First-principles data

When Ta2V2CN3 (Fmm2, No. 42) is calculated with DFT (PBE), the mean distance from C to its 6 nearest neighbours is 2.172 Å.